Simulation summary

tetragonal (P42/nmc) ZrO2 with Ge on 6.25% of the cation sites, clamped to the polar phase's (001) plane at -2% biaxial strain, in its own lowest orientation, one quasi-random Zr30Ge2O64 cell
functional: r2SCAN+rVV10
remark: this method missed its lab check
energy relative to the polar Pca21 film: -25.4 meV per formula unit

La-doped m-Hf$_{0.5}$Zr$_{0.5}$O$_2$ (P21/c), 6.25 cat% La, with 1.56% compensating O vacancies, lattice-matched to the polar phase's (001) plane under +2% biaxial strain, own minimum-energy orientation, cation disorder from a single Hf$_{15}$Zr$_{15}$La$_2$O$_{63}$ SQS
functional: HSE06 on r2SCAN+rVV10 geometries
remark: not checked against measurements
energy relative to the polar Pca21 film: -62.7 meV per formula unit